Simulation summary

## wurtzite GaN with Mg on 25% of the cation sites and Ge on 25% of the cation sites, stress-free, one quasi-random Ga24Mg12Ge12N48 cell
r2SCAN+rVV10 results
remark: not checked against measurements
static dielectric constant perpendicular to c at fixed strain: 9.59
c-axis static dielectric constant, strain-clamped: 10.51

## amorphous SiO2 with 4.1 OH per nm², Cl atom (in C3H7Cl2Si; bonded to Si; one of 2 alike) of the adsorbed product of the step O-H* + Si(nPr)Cl3 → O-Si(nPr)Cl2* + HCl, coverage 0.69 per nm²
r2SCAN ΔSCF on r2SCAN+rVV10 geometries results
remark: not checked against measurements; one small patch, and a learned potential made the glass; the surface is metastable, as it has a lower form; the product may have lower forms
core-level Cl 2p3/2 binding-energy shift (relative to Cl bonded to Si in gaseous Si(nPr)Cl3): -0.37 eV
initial-state part of the Cl 2p3/2 shift (relative to Cl bonded to Si in gaseous Si(nPr)Cl3): 0.17 eV
final-state (screening) part of the Cl 2p3/2 shift (relative to Cl bonded to Si in gaseous Si(nPr)Cl3): -0.54 eV